Calculated properties

Crystal	Space group	System	Functional	Remark	Result
CsNaHgTe$_{2}$ (cesium sodium mercury telluride)	C2/m, no. 12	As dopant on a Te site, 1 out of 12	DFT-PBEsol	-	calculated gap between the highest occupied and lowest unoccupied levels 0.112 eV
Ba2AgO6I	R-3	neutral Ag-on-I antisite, 40-atom cell	DD-RSH-CAM	doubtful: the moment doesn't fit the electron count, so bands are partly filled on this k-mesh	calculated gap between the highest occupied and lowest unoccupied levels 0.000 eV; net spin magnetisation per cell 1 μB; max. atomic spin moment m$_{s}$ 0.227 μB